DFT results

SmNiB4 in No. 65, (111) slab, alternative slab cut, spin polarization off by r2SCAN => vacuum work function 4.06 eV
Y3N2S in No. 164, (01-13) slab by PBEsol => vacuum work function 2.72 eV
ThNi2Si2 in I4/mmm, (112) surface, no spin by PBEsol => vacuum work function 4.12 eV
Hf3CN in No. 148, (11-26) slab by r2SCAN => vacuum work function 3.33 eV
La2GeS in I41/amd, (105) surface by r2SCAN => vacuum work function 2.99 eV
Mg2Ga4Sn in No. 139, (101) slab by r2SCAN => vacuum work function 4.33 eV
CoNi in No. 51, (100) slab by r2SCAN => vacuum work function 5.02 eV
Pb2LaCu3O7 in No. 47, (103) slab by r2SCAN => vacuum work function 4.88 eV
CoNiSi4 in P4/mmm, (112) surface, no spin by PBEsol => vacuum work function 5.02 eV
Pd2AgZn in No. 123, (103) slab by r2SCAN => vacuum work function 4.48 eV
LiScAu in Cmcm, (130) surface by r²SCAN+rVV10 => vacuum work function 3.76 eV
ZrTl3 in No. 139, (001) slab by r²SCAN+rVV10 => vacuum work function 4.09 eV